Simulation summary

| crystal | symmetry | case | theory | remark | result |
|---|---|---|---|---|---|
| β-Si₃N₄(0001) slab terminated by 6.0 NH₂ and 6.0 NH per square nanometer of surface | - | C atom (bonded to 3 H and Al; one of 2 alike) of intact adsorbed AlMe2(OiPr), coverage 0.67 per nm² | HSE06 ΔSCF on r²SCAN+rVV10 geometries | not checked against measurements | shift in C 1s binding energy from that of C bonded to 3 H and Al in dimethylaluminum isopropoxide (DMAI) vapor -2.43 eV |
| diamond-cubic Ge | Fd-3m | Ti on Ge's site, neutral, 1e20 defects/cm³ | r²SCAN + T-matrix and Boltzmann transport | this method missed its lab check | LTC at 300 K with the defect modelled solely by its mass difference ΔM 58.1 W/mK; lattice thermal conductivity κL at 300 K including only the force-constant perturbation of the defect 34.5 W/mK |
| Σ89 (850)[001] symmetric tilt grain boundary in fcc Cu | - | - | r²SCAN + Landauer transport | this method missed its lab check | areal resistance 0.128 fΩ m²; electron reflection coefficient R (mean) 13.0 %; Landauer G/A 1.014 ×10¹⁵ S/m² |
| gaseous Mo(NtBu)H2 | - | name: (tert-butylimido)dihydridomolybdenum | B2GP-PLYP-D3(BJ)//ωB97X-D3(BJ) | not checked against measurements | EA_ad 0.94 eV |
| gaseous Ge(OH)(OiPr)⁺ | - | doublet, cation of: hydroxo(isopropoxo)germanium | ωB97X-D3(BJ) | - | Ge–O distance (center to ligand) 1.723 Å; angle between two Ge–O bonds 109 deg |
| YAl₃N₄ | Cm, no. 8 | Cu-on-Y substitution (CuY), an ordered alloy | r²SCAN with HSE06 band edges | a further charge may be stable; this method missed its lab check | upper limit of the stable charge-state range 4 e; lowest stable charge state -2 e |
| B2 CaHg | - | r2SCAN structure | PBEsol + Boltzmann transport with a constant mean free path | the same calculation in r2SCAN missed its lab check; the mean Hall coefficient's sign depends on the scattering that is assumed | 295 K Hall concentration (unsigned, from the mean Hall coefficient) 14.0 ×10²² cm⁻³; Hall mobility per nm of mean free path at 295 K 0.416 cm² V⁻¹ s⁻¹ |
| In-Ga-Zn oxide (amorphous, 2:1:2 metal atomic ratio) | - | In atom (neighbours O at 2.13, 2.16, 2.19, 2.25, 2.26 and 2.38 Å; nearest metal Zn at 3.10 Å; 4.49 Å from the defect) at an O vacancy (charge +1; the missing O was bonded to 2 In, 1 Ga and 1 Zn; nearest metals Ga at 1.8 Å, Zn at 1.9 Å, In at 2.7 Å, In at 2.8 Å and Zn at 3.3 Å) | DFT (r2SCAN) | a learned potential made the glass; this form is never the stable one in HSE06 | site-projected s spin magnetisation (PAW sphere) 0.003 electrons; p-projected spin density integrated over the atomic PAW sphere 0.001 electrons; l = 2 spin population in the atom's PAW augmentation sphere 0.001 electrons |
| vacuum-separated ZrO₂ (111) slab containing 3 cation planes and constructed from the non-centrosymmetric orthorhombic structure (space group Pca2_1) | - | polar axis c, 1×2 cell, with 1 × (O²⁻ added on the positive face and O²⁻ taken off on the negative face) per 92 Å² cell | r²SCAN+rVV10 | not checked against measurements | surface energy (mean of both faces) 1.5 J/m^2; energy measured from that of the bulk P21/c monoclinic structure 745.7 meV per cation; E(parent bulk) − E(monoclinic P21/c bulk) 34.8 meV per cation; reaction energy per pair of charges placed on the surfaces, relative to the clean slab (negative if favourable) -0.318 eV; ΔE_vac (P+ surface minus P− surface) 0.12 eV; IE shift vs. bare film (from bulk Ev, avg. of both faces) -0.14 eV |
| In-Ga-Zn oxide (amorphous, 3:1:2 metal atomic ratio) | - | O atom (bonded to 1 In, 1 Ga and 2 Zn; to 1 In and 2 Zn without the defect; 3.63 Å from the defect) at interstitial H (charge +1; as a hydroxyl; nearest metals In at 2.5 Å, Zn at 2.5 Å, Zn at 2.5 Å, Ga at 2.7 Å and Ga at 3.0 Å) | DFT (r2SCAN) | not checked against measurements; a learned potential made the glass; without the cell's charged background, about 0.2 eV higher per unit of positive charge; with the core hole its sign may differ | O 1s XPS binding energy shift (initial-state approximation) referenced to the mean of all O sites in the defect-free film 0.41 eV; change in the atom's initial-state O 1s binding energy on introducing the defect 0.88 eV |
| pair of neutral Mn and Cs atoms in vacuum | - | lowest electronic state found, head-on collision, by centre-of-mass energy | scalar-relativistic PBE0 | not checked against measurements | minimum interatomic separation R_min in a collision at 1 eV 2.561 Å; minimum interatomic separation R_min in a collision at 3 eV 2.108 Å; minimum interatomic separation R_min in a collision at 10 eV 1.715 Å; minimum interatomic separation R_min in a collision at 30 eV 1.416 Å; minimum interatomic separation R_min in a collision at 100 eV 1.115 Å; minimum interatomic separation R_min in a collision at 300 eV 0.868 Å |
| the gas-phase dissociative ionization e⁻ + LaMe2 → LaMe⁺ + CH3 + 2 e⁻ | - | - | r²SCAN-D4//ωB97X-D3(BJ) | not checked against measurements | thermochemical reaction threshold ΔE(0 K) 7.81 eV |